r2SCAN with HSE06 band edges predicts that interstitial Ni in zinc-blende GeSi [F-43m] (in the growth that favours it most, with chemical potentials relative to the elements of -1.05 eV for Ni) (remark: a lower state may be missing; not checked against measurements) has a formation energy with Fermi level at valence band top (charge 0) of 2.17 eV and a formation energy with Fermi level in mid gap of 2.17 eV.
PBEsol gives Sn-doped orthorhombic Pbcn HfO2 with 3.12% of cation sites doped (cell and ions relaxed to zero stress, single Hf31SnO64 SQS cell) (remark: not checked against measurements) an energy relative to the polar Pca21 phase of 52.0 meV per formula unit.
rev-vdW-DF2//r2SCAN+rVV10 predicts that adsorbed HCOOH on a hydroxylated monoclinic HfO2(-111) slab with 2.3 terminal OH, 2.3 bridging OH and 2.3 H2O per square nanometre (coverage 0.76 per nm², reacted: split into CHO2 (on Hf) and H (on O), 1 O-H bond opened) (remark: not checked against measurements; other products may be lower) has a reactive adsorption energy from the gas (negative if exothermic) of -1.45 eV.
transition-state theory on rev-vdW-DF2//r2SCAN+rVV10 predicts that dicarbonyl(methylcyclopentadienyl)(nitrosyl)molybdenum adsorbed on a full inhibitor layer of (dimethylamino)trimethylsilane (bound by SiMe3(NMe2) → SiC5H14N* + ½ H2; 2.0 per nm²) on pristine Mo(110) (supercell area 1.54 nm², p_gas = 10 Pa) (remark: not checked against measurements; it binds more strongly between the inhibitors; with estimated vibrations) has a log10 of the equilibrium fractional coverage by the intact molecule, ignoring reactions (250 °C) of -10.7.
LDA on rescaled PBEsol geometries gives the open step along [11-2] on the (111) surface of cobalt disilicide (CoSi2) (CaF2 structure, single-trilayer step on unreconstructed (132) vicinal, complete Si/Co/Si terraces of width 7.5 Å, next-to-lowest-energy PBEsol edge termination at the center of the chemical potential window, 5-coordinate Si as its least coordinated site, stoichiometry preserved) (remark: the same calculation in r2SCAN+rVV10 missed its lab check) a step formation energy per period of 1964 meV and a step formation energy per length of 303.3 meV/Å.
B3LYP-D4/C-PCM with no outer waters gives aqueous [TaO(C6H4O2)(OH)2(H2O)]⁻ (distorted octahedral, singlet, ligand bound by 2 phenolic O; ligand, in any protonation state: catecholate) a O-H bond length of the most positive H of 0.971 Å, a zero-point energy of 365.2 kJ/mol and a coordination number of Ta of 6.
rev-vdW-DF2 gives the elementary step cyclo[CH(O)CHCH2CH2CHCH]* → 1,3-CHD* + O* over Rh(211) (chd: 1,3-cyclohexadiene) (remark: not checked against measurements) a reaction energy (each species adsorbed separately) of -1.40 eV.
r2SCAN predicts that an O atom (bonded to 2 Ga and 1 Zn; 2.63 Å from the defect) at an O vacancy holding one H (charge -1; as H on metal; the missing O was bonded to 3 Ga; nearest metals Ga at 1.6 Å, Ga at 1.8 Å, Ga at 2.1 Å, Ga at 3.4 Å and Ga at 3.4 Å) in amorphous Ga-Zn mixed oxide with a molar Ga-to-Zn ratio of 5:1 (remark: such values missed their lab check; a learned potential made the glass; metals trap two of the electrons, and in HSE06 such forms are almost never as stable as charge +1) has a quadrupole coupling C_Q of ¹⁷O of 4.31 MHz and a field-gradient asymmetry η of 0.16.
PBEsol on HSE06 geometries predicts that a substitutional Tc impurity at the Ga site in IGZO (InGaZnO4) [P2/m] (Ga and Zn ordered in rows, charge +2, spin 1, about Cs symmetry, nucleus: O with 1 Tc at 1.83 Å, 1 Ga at 2.01 Å and 1 Zn at 2.11 Å, 1.83 Å from the atom with the most spin, mean of 2 alike) has an isotropic ¹⁷O hyperfine coupling a of -2.20 MHz, an axial ¹⁷O hyperfine coupling b (A∥ = a + 2b) of -9.96 MHz, a quadrupole coupling eQVzz/h of ¹⁷O of 5.58 MHz and a net spin on the atom (in its Voronoi cell) of 0.120 electrons.
RPBE on r2SCAN+rVV10 geometries gives bare Nb(110) a work function of 4.36 eV.
a mean-field microkinetic model on optB88-vdW//rev-vdW-DF2 (worse than guessing on published processes) predicts that NiSi growth by thermal ALD (Ni(TMEDA)Cl2 → SiHCl3 → H2) on Ni/Si-terminated NiSi(111) (doses: 10 Pa for 2 s then 100 Pa for 10 s then 100 Pa for 10 s, with 5 s purges, tmeda: tetramethylethylenediamine) (remark: this model missed its lab check; growth from the precursor alone may be false; the model has no sink for the precursor's carbon, so any that stays limits growth; some by-products' volatility is assumed; self-limited growth, off the film's composition) has a net Ni growth per cycle (200 °C) of 0.79 atoms/nm² and a net Si growth per cycle (200 °C) of 0.31 atoms/nm².
HSE06 + Boltzmann transport with a constant mean free path predicts that V2GeC MAX phase (r²SCAN geometry) (remark: not checked against measurements) has a transverse orbital magnetoresistance Δρ/ρ (averaged over three axes, with field times mean free path at 100 T nm) of 0.67 %, a transverse orbital magnetoresistance Δρ/ρ (averaged over three axes, with field times mean free path at 1000 T nm) of 37 %, a longitudinal orbital magnetoresistance Δρ/ρ (averaged over three axes, with field times mean free path at 100 T nm) of 0.15 % and a longitudinal orbital magnetoresistance Δρ/ρ (averaged over three axes, with field times mean free path at 1000 T nm) of 4.5 %.